First-principles data

According to r2SCAN+rVV10, zinc blende AlN with Ga on 16.7% of the cation sites and Lu on 16.7% of the cation sites (stress-free, one quasi-random Al32Ga8Lu8N48 cell) has an effective coordination number of N of 3.8 and a mean bond length of N of 1.934 Å.
According to r2SCAN+rVV10, GaN, layered hexagonal, buckling suppressed by constraint, cation-site dopants Be (16.7%) and Ge (16.7%) (fully relaxed, single Ga32Be8Ge8N48 SQS) has an effective coordination number of N of 3.2 and a mean bond length of N of 1.862 Å.
According to r2SCAN+rVV10, AlN, layered hexagonal, buckling suppressed by constraint, cation-site dopants Li (8.33%) and Ti (16.7%) (fully relaxed, single Al36Ti8Li4N48 SQS) has an effective coordination number of N of 4.7 and a mean bond length of N of 1.961 Å.
At the r2SCAN+rVV10 level, wurtzite GaN with 25% Be and 25% Ge on the cation sublattice (fully relaxed, single Ga24Be12Ge12N48 SQS) shows an effective coordination number of N of 3.9 and a mean bond length of N of 1.877 Å.
At the r2SCAN+rVV10 level, GaN, layered hexagonal, buckling suppressed by constraint, cation-site dopants Be (25%) and Hf (25%) (fully relaxed, single Ga24Be12Hf12N48 SQS) shows an effective coordination number of N of 3.3 and a mean bond length of N of 1.906 Å.
According to r2SCAN+rVV10, AlN, layered hexagonal, buckling suppressed by constraint, cation-site dopants Mg (8.33%) and Si (8.33%) (wz (0001) in-plane lattice, ε∥ = +1%, 1 SQS, Al40Mg4Si4N48) has an effective coordination number of N of 3.7 and a mean bond length of N of 1.845 Å.
At the r2SCAN+rVV10 level, rock salt GaN with Ca on 33.3% of the cation sites and Nb on 16.7% of the cation sites (stress-free, one quasi-random Ga24Ca16Nb8N48 cell) shows an effective coordination number of N of 3.8 and a mean bond length of N of 2.093 Å.
According to r2SCAN+rVV10, AlN, layered hexagonal, buckling suppressed by constraint, cation-site dopants Be (12.5%) and Zr (12.5%) (fully relaxed, single Al36Be6Zr6N48 SQS) has an effective coordination number of N of 4.2 and a mean bond length of N of 1.941 Å.
According to r2SCAN+rVV10, AlN, layered hexagonal, buckling suppressed by constraint, cation-site dopants Zn (16.7%) and Hf (16.7%) (wz (0001) in-plane lattice, ε∥ = -2%, 1 SQS, Al32Zn8Hf8N48) has an effective coordination number of N of 3.2 and a mean bond length of N of 1.836 Å.
At the r2SCAN+rVV10 level, GaN, layered hexagonal, buckling suppressed by constraint, cation-site dopants Zn (12.5%) and Ge (12.5%) (fully relaxed, single Ga36Zn6Ge6N48 SQS) shows an effective coordination number of N of 3.5 and a mean bond length of N of 1.938 Å.
According to r2SCAN+rVV10, nonpolar layered hexagonal Al0.75Sc0.25N with its layers held flat and hafnium substituting for 4.17% of the cations and carbon for 4.17% of the anions (fully relaxed, single Al34Sc12Hf2C2N46 SQS) has an effective coordination number of N of 4.5, a mean bond length of N of 2.005 Å, an effective coordination number of C of 4.9 and a mean bond length of C of 2.034 Å.
According to r2SCAN+rVV10, rs-GaN with 12.5 cation% Ca and 12.5 cation% Ge (fully relaxed, single Ga36Ca6Ge6N48 SQS) has an effective coordination number of N of 4.1 and a mean bond length of N of 2.029 Å.